Computed values

DFT-PBEsol gives HgPbO3 (space group Cmcm) (remark: doubtful) a near-Fermi-level density of states (DOS, window half-width ≈ 0.2 eV) of 0.086 states/eV per atom.